First-principles data

Within r²SCAN, CaNi2SiP in P4/nmm is found to have an elastic constant (C11) of 226 GPa, an elastic constant (C12) of 56.4 GPa, an elastic constant (C13) of 102 GPa, an elastic constant (C33) of 208 GPa, an elastic constant (C44) of 85.3 GPa and an elastic constant (C66) of 56.0 GPa.